r2SCAN on r2SCAN+rVV10 geometries predicts that a C atom (in C7H5CoO2; bonded to O and Co) of reacted CoCp(CO)2 (inserted into a surface Si-Si bond) on Si(100)-(2×1), with one F on each dimer atom (coverage 0.85 per nm²) (remark: other products may be lower) has a ground-state QTAIM charge of C of 0.98 e.
r2SCAN on r2SCAN+rVV10 geometries gives a C atom (bonded to 3 H and C; 2.7 Å above the adsorbate-free surface's top heavy atom) of intact adsorbed Ru(EtCp)2 on p(2×2)-O/Ir(111) (0.25 ML, fcc hollow) (adsorbed at an areal density of 0.98/nm²) (remark: partly dissociated, with a bond stretched by over 18%) a ground-state QTAIM charge of C of -0.02 e.
r2SCAN on r2SCAN+rVV10 geometries gives a C atom (bonded to H, C and N; one of 2 alike) of intact adsorbed 1,3-dimethylimidazol-2-ylidene on bare Cu(111) (coverage 1.14 per nm²) a ground-state QTAIM charge of C of 0.47 e.
r2SCAN on r2SCAN+rVV10 geometries predicts that a C atom (bonded to 2 H, N and C; one of 4 alike) of gaseous tetrakis(ethylmethylamido)zirconium (Zr(NEtMe)4) (molecule in isolation) has a ground-state QTAIM charge of C of 0.44 e and a net Bader charge of the core-ionized carbon atom, core-hole charge included of -0.71 e.